Computed values

1. B2NP in Pmm2, No. 25, 1.5 GPa: rev-vdW-DF2 (remark: doubtful) hole effective mass (harmonic mean over directions) 0.477 mₑ
2. Ti-Mo compound TiMo in R-3m, No. 166, 1.5 GPa: DFT-PBEsol V/N 15.6 Å^3/atom
3. Be-Hf-Co compound Be2HfCo in Fm-3m, No. 225: DFT (LDA) near-Fermi-level density of states (DOS, window half-width ≈ 0.2 eV) 0.448 states/eV per atom, average electron speed at the Fermi level 4.332 10⁵ m/s
4. Mg2GeSiO6 in Cc, No. 9, +3.6% strain applied along the [010] axis: DFT-PBEsol effective mass of electrons 0.43 mₑ
5. BaSrZrTiO6 in F-43m, No. 216: rigid-ion Morse (force field) V/N 13.4 Å^3/atom
6. orthorhombic WP2: DFT-PBE first-shell W bond distance (max.) 2.507 Å
7. Al2AsSb in P-4m2, No. 115, under uniaxial strain of +2% in the [110] direction, other dimensions fixed: DFT-PBE ΔE vs. the undeformed cell 2.953 meV per atom, uniaxial stress (+ tensile, − compressive) 1.746 GPa
8. ScGa2AlO6 (scandium gallium aluminum oxide) in R3, No. 146: PW91 (remark: doubtful) hole effective mass (harmonic mean over directions) 2.085 mₑ
9. Fe-Co compound Fe7Co in Im-3m, No. 229, (001)-plane biaxial strain: +1.2%: DFT-PBEsol calculated VBM–CBM gap 0.00 eV
10. InAu7O4 in C2/m, +3% biaxial strain in the (100) plane, other dimensions held: DFT-PBE (remark: doubtful) hole effective mass (harmonic mean over directions) 0.421 mₑ
11. ScAlO3 (scandium aluminum oxide) in R3c, No. 161, -1.2% strain applied along the [0001] axis: DFT-PBEsol average transverse strain 0.215 %
12. Cs3K3MnO4 in P63mc: DFT-r2SCAN largest local spin magnetic moment μ_spin 4.370 μ_B